When CH₃CHCH₂(ads) → CH₃CCH₂(ads) + H(ads) on the Mo(110) surface is calculated with rev-vdW-DF2 (remark: this method missed its lab check), the reaction barrier measured from the adsorbed reactant is 0.41 eV and the transition-state energy relative to the gas-phase reactant is -1.32 eV.

We ran rev-vdW-DF2 on the reaction Si2Cl6* → 2 SiCl3* on Si-terminated NbSi2(10-12) (remark: this method missed its lab check; the path may rise further; only an estimate, as no saddle converged) and found that its reaction barrier measured from the adsorbed reactant is 0.30 eV and its transition-state energy relative to the gas-phase reactant is -0.22 eV.